Si0.5Ge0.5(100)-(2×1) slab whose dimer atoms each carry one Cl, surface Si atom (bonded to Cl and 2 Ge, and to O of the adsorbate; 1.7 Å below the adsorbate-free surface's top heavy atom) beside adsorbed atomic O, 0.82 nm⁻² coverage; r2SCAN ΔSCF on r2SCAN+rVV10 geometries (remark: one random arrangement of the alloy; a bond of the surface opens); Si 2p3/2 binding energy (referenced to the vacuum level of the adsorbate-free surface, calibrated to one measured line): 106.89 eV; ΔBE(Si 2p3/2) vs. the substrate peak: 1.59 eV; Si 2p3/2 core-level shift excluding final-state screening, relative to the same line of the substrate: 1.00 eV; Si 2p3/2 XPS shift due to final-state effects, measured from the substrate's own peak: 0.59 eV
pristine β-Si3N4(10-10), surface Si atom (bonded to 4 N; 0.6 Å below the adsorbate-free surface's top heavy atom; one of 3 alike) beside intact adsorbed HNMe2, 0.76 nm⁻² coverage; HSE06 ΔSCF on r2SCAN+rVV10 geometries (remark: its lab check passed, but had no case like this; a bond of the surface opens); Si 2p3/2 binding energy (referenced to the vacuum level of the adsorbate-free surface, calibrated to one measured line): 108.38 eV; ΔBE(Si 2p3/2) vs. the substrate peak: 0.94 eV
α-cristobalite SiO2(101) with 4.9 Q³ silanols/nm², Si atom (in H2IO3Si; bonded to H, O and I, and to O of the surface) of the adsorbed product of the step O-SiH2I* + O3 → O-SiHI(OOOH)* (earlier: SiH2I2 binds at O-H and loses I as HI), 0.61 nm⁻² coverage; r2SCAN ΔSCF on r2SCAN+rVV10 geometries (remark: its lab check passed, but had no case like this; the product may have lower forms); Si 2p3/2 binding energy (referenced to the vacuum level of the adsorbate-free surface, calibrated to one measured line): 108.40 eV; ΔBE(Si 2p3/2) vs. the substrate peak: -0.24 eV; Si 2p3/2 core-level shift excluding final-state screening, relative to the same line of the substrate: 0.17 eV; Si 2p3/2 XPS shift due to final-state effects, measured from the substrate's own peak: -0.41 eV
bare θ-TaN(0001), ending in Ta, Si atom (in C4H12NSi; bonded to N and 2 C, and to 2 Ta of the surface) of reacted SiMe2(NMe2)2 (split into C4H12NSi (on Ta) and C2H6N (on Ta)), 1.12 nm⁻² coverage; PBEsol ΔSCF on r2SCAN+rVV10 geometries (remark: its lab check passed, but had no case like this; the surface is metastable, as it has a lower form; other products may be lower); EB(Si 2p3/2) (EF = 0, calibrated to one experimental line): 100.29 eV